formula & symmetry & theory & result \\
\hline
Ta5Si2B & Ima2 & PBE & calculated density 13.38 g/cm3; formation energy ΔE_cp relative to the most competing phases 1 meV per atom; atomization energy per atom 7.65 eV per atom; Fermi-level density of states 0.19 per eV per atom \\
cubic lithium cobalt hydride Li4Co3H12 & Im-3m, No. 229 & r2SCAN & maximum local magnetic moment 0.34 μB; volume magnetization μ_0M 0.09 T; abs(P(E_F)) 100 %; lowest energy among non-FM spin configurations, referenced to FM 21 meV per magnetic atom \\
orthorhombic NiSbO4 & Cmmm, No. 65 & r2SCAN & V/N 10.4 Å³/atom \\
tetragonal zirconium niobium carbide Zr2Nb5C2 & P4/nmm, No. 129 & r2SCAN & V/N 16.0 Å³/atom \\